Simulation summary

HfCp2Cl adsorbed on Hf/N-terminated HfN(100) was studied in rev-vdW-DF2, where its d_min(Hf–N), adsorbate Hf to surface N equals 2.22 angstrom, its shortest hafnium-hafnium bond from adsorbate to surface equals 2.99 angstrom, its d_min(C–Hf), adsorbate C to surface Hf equals 2.39 angstrom, its d_min(Cl–Hf), adsorbate Cl to surface Hf equals 2.59 angstrom, its longest hafnium-carbon bond length in the adsorbate equals 2.49 angstrom and its longest C–C bond in the adsorbed species equals 1.49 angstrom.